DFT results

1. NaAgS (space group Pnma): PBE maximum first-shell Na–neighbour separation r_max 3.504 angstrom
2. Ge1 Hg1 Na2 O4 (space group Pmm2): PBEsol maximum first-shell Na–neighbour separation r_max 2.392 angstrom
3. Na1 Sb2 Se4 Tl1 (space group C2/m), +1% [001] uniaxial strain: PBEsol maximum first-shell Na–neighbour separation r_max 3.042 angstrom, mean ε_trans -0.338 %
4. Na3SbAs2Cl2 (space group Fmm2): PBEsol maximum first-shell Na–neighbour separation r_max 3.587 angstrom
5. NaMgF3 (space group Pnma): PBEsol maximum first-shell Na–neighbour separation r_max 2.699 angstrom
6. F3 Li2 Na1 (space group Immm), under an applied pressure of 1.5 GPa: PBEsol maximum first-shell Na–neighbour separation r_max 2.214 angstrom, volume change -2.348 %
7. sodium tellurite (Na2TeO3) (space group Pma2), +1.5% [100] uniaxial strain: PBEsol maximum first-shell Na–neighbour separation r_max 2.521 angstrom, mean ε_trans -0.354 %
8. Na3Y3Se5S (space group Cm), at 4 GPa: r2SCAN maximum first-shell Na–neighbour separation r_max 2.960 angstrom, volume change -7.629 %
9. C2 Na1 O6 Y1 (space group C2), -0.8% [100] uniaxial strain: PBE maximum first-shell Na–neighbour separation r_max 2.606 angstrom, mean ε_trans 0.189 %
10. Al1 As1 I1 Na1 (space group Fmmm), ε_biax = -0.5% in the (010) plane: PBE maximum first-shell Na–neighbour separation r_max 3.500 angstrom, lattice strain Δd/d_0 of the (010) planes 0.223 %
11. sodium orthosilicate (Na4SiO4) (space group P-1), -2% [010] uniaxial strain: PBE maximum first-shell Na–neighbour separation r_max 2.503 angstrom, mean ε_trans 0.500 %
12. Na3WN3 (space group Cc), +0.5% biaxial strain in the (010) plane: PBE maximum first-shell Na–neighbour separation r_max 2.757 angstrom, lattice strain Δd/d_0 of the (010) planes -0.438 %
13. sodium oxide (Na2O) (space group Pnma): PBE maximum first-shell Na–neighbour separation r_max 2.500 angstrom
14. Br4 Na2 Zn1 (space group Pnma), ε_biax = -1.6% in the (001) plane: PBEsol maximum first-shell Na–neighbour separation r_max 2.981 angstrom, lattice strain Δd/d_0 of the (001) planes 1.236 %
15. NaGaSi2O6 (space group C2/c), +2.25% uniaxial strain along [100]: PBE maximum first-shell Na–neighbour separation r_max 2.440 angstrom, mean ε_trans -0.433 %
16. Cu1 Na2 P1 (space group Cmcm), +1.2% [100] uniaxial strain: PBEsol maximum first-shell Na–neighbour separation r_max 3.287 angstrom, mean ε_trans -0.099 %
17. ordered NaBiS1.5Se0.5 (space group Imm2), -1.2% [010] uniaxial strain: PBE maximum first-shell Na–neighbour separation r_max 3.192 angstrom, mean ε_trans 0.227 %
18. Ag1 Cl5 Na4 (space group Immm): PBE maximum first-shell Na–neighbour separation r_max 2.853 angstrom